| formula | symmetry | system | theory | remark | result |
|---|---|---|---|---|---|
| InSb3SeTe5 | R3m | neutral Se_Te defect (site 4 of 5), 40-atom simulation cell, with respect to the elemental phases | HSE06+D3(BJ) | doubtful: it includes the strain energy of another functional's geometry | energy of formation -0.05 eV |
| TlO4Br(001) surface | Pnma | slab thickness = 7.6 Å | LDA | - | E_vac − E_VBM 7.46 eV |
| Hf2SeS3 | Pm | - | r2SCAN+D3(BJ) | - | atomic volume 23.4 Å³ per atom |
| VCuAl | - | (001)-oriented film, ≈8-Å-thick layer | HISS | - | calculated electronic band gap 0.00 eV |
| LiGeBiTe3 | P3m1 | neutral Va_Li defect, calculated in a cell of 24 atoms | r²SCAN | - | mean outward displacement of first-shell atoms from the defect site 0.011 Å; max. displacement of host atoms 0.226 Å |
| pseudo-hollandite TlCr5S8 | - | neutral Va_S defect (site 3 of 4), calculated in a cell of 28 atoms | PBEsol | not the ground state; doubtful: it relaxed to a cell whose proportions differ from the given one's by over 8% | M_tot per cell 30.39 Bohr magnetons; highest spin magnetic moment among all atomic sites 2.912 Bohr magnetons |
| GaSeTe | P1 | - | HSE06 | - | atomic volume 28.5 Å³ per atom |
| In2Al2P3As | Fmm2 | - | r²SCAN | - | lattice parameter along the a axis 8.089 Å; cell length b 8.119 Å; lattice constant c 11.48 Å |
| CaMg2LaAg4 | R-3m | - | PBEsol | - | DOS within ~0.4 eV of E_F 0.561 states/eV per atom |
| RhNiCu2(010) surface | C2/m | slab thickness = 6.4 Å | r²SCAN | - | magnetic moment per atom 0.36 μB per atom |
| Mg2Rh2Si(100) surface | P4/mbm | slab thickness = 12.1 Å | HSE06 | - | calculated electronic band gap 0.00 eV |
| GeSi6C6Sn | Cm | neutral Va_C defect (site 4 of 6), 28-atom simulation cell, with respect to the elemental phases | r²SCAN | - | energy of formation 4.19 eV |
| Pb4Hg4Se7S | P3m1 | - | PBEsol | - | atomic volume 28.7 Å³ per atom |
| CrPS3Te | C2/m | 2D slab, 1 layer thick | r2SCAN+rVV10 | - | E_vac − E_VBM 6.09 eV |
| Hg2MgBe2Se3Te2 | Cm | - | PBEsol | - | average electron effective mass 0.09 m0 |
| CoNi3B2 | Fmm2 | - | r²SCAN | - | magnetic moment per atom 0.24 μB per atom |